{"compound": "B1 TiC", "method": "DFT-r2SCAN", "shear modulus [GPa]": 193, "Young's modulus [GPa]": 466, "measured": "shear modulus 186 GPa (single crystal, 298 K, carbon-deficient, C/Ti 0.91), Young's modulus 460 GPa (293 K)"}
{"compound": "Mn6Mo5Si8", "space_group": "Pnma", "method": "DFT-r2SCAN", "shear modulus [GPa]": 112, "Young's modulus [GPa]": 276}
{"compound": "AgCs3O", "space_group": "Pm-3m", "method": "DFT-r2SCAN", "shear modulus [GPa]": 8, "Young's modulus [GPa]": 20}
{"compound": "Ni8Nb16C3", "space_group": "R-3m", "method": "DFT-r2SCAN", "shear modulus [GPa]": 58, "Young's modulus [GPa]": 159}
{"compound": "Ba4As2Te", "space_group": "Pnma", "method": "r2SCAN+rVV10", "shear modulus [GPa]": 15, "Young's modulus [GPa]": 38}
{"compound": "Ti2CdS4", "space_group": "Fd-3m", "method": "DFT-r2SCAN", "shear modulus [GPa]": 26, "Young's modulus [GPa]": 72}
{"compound": "Mn2BN", "space_group": "P6_3/mmc", "method": "DFT-r2SCAN", "shear modulus [GPa]": 106, "Young's modulus [GPa]": 254}
{"compound": "OsFe4", "space_group": "Fmmm", "method": "DFT-r2SCAN", "shear modulus [GPa]": 62, "Young's modulus [GPa]": 170}
{"compound": "hexagonal Bi2Ge2Te5", "space_group": "P-3m1", "method": "r2SCAN+D4", "shear modulus [GPa]": 23, "Young's modulus [GPa]": 55}
{"compound": "FeKO2", "space_group": "Pna2_1", "method": "r2SCAN+U", "shear modulus [GPa]": 22, "Young's modulus [GPa]": 58}
{"compound": "AgIn2O6H4", "space_group": "P-1", "method": "r2SCAN+rVV10", "shear modulus [GPa]": 49, "Young's modulus [GPa]": 129}
{"compound": "orpiment (As2S3)", "method": "r2SCAN+rVV10", "shear modulus [GPa]": 14, "Young's modulus [GPa]": 34, "measured": "As2S3 (amorphous, glass): shear modulus 6.48 GPa, Young's modulus 16 GPa"}